DFT results

Q: What does DFT-r2SCAN give for CaIn2TiO6 [Pc]?
A: The crystal density is 5.70 g/cm3, the decomposition energy ΔEd (compound minus competing phases) is 33 meV/atom and the cohesive energy Ec is 5.48 eV/atom.

Q: What does DFT-r2SCAN give for TiInC [P4/nmm]?
A: The mean atomic volume is 16.0 A^3/atom.